Calculations on PaSbO4 (space group I41/amd) with HSE06 yield a calculated least direct gap of 2.98 eV.